HSE06 hybrid DFT gives n-type carriers in Tm₂O₂S (P3̄m1, no. 164) a Seebeck coefficient (1e+18 cm⁻³ doping, 600 K) of -612 μV K⁻¹, a Seebeck coefficient (1e+19 cm⁻³ doping, 600 K) of -414 μV K⁻¹, a Seebeck coefficient (1e+20 cm⁻³ doping, 600 K) of -223 μV K⁻¹ and a Seebeck coefficient (1e+21 cm⁻³ doping, 600 K) of -78 μV K⁻¹. r2SCAN + spin-orbit coupling predicts that n-type carriers in benitoite-type BaTiSi₃O₉ (remark: The electrons are so heavy that they may hop rather than move in bands, which the calculation assumes) has a maximum S²σ/τ at 300 K of 23 ×10¹⁰ W/(m K² s), a maximum S²σ/τ at 600 K of 22 ×10¹⁰ W/(m K² s) and a maximum S²σ/τ at 900 K of 19 ×10¹⁰ W/(m K² s). r2SCAN + spin-orbit coupling gives Zn2TeS (Cm) an undoped electrical conductivity over relaxation time at 900 K of 0.00038 ×10¹⁸ per Ω m s. r2SCAN meta-GGA gives Gd₂Si₂O₇ (C2/m, no. 12) (temp. 600 K) a phonon thermal conductivity along the a axis of 4.1 W/(m·K), a lattice thermal conductivity along the b axis of 2.1 W/(m·K) and a c-axis phonon thermal conductivity kph of 2.9 W/(m·K).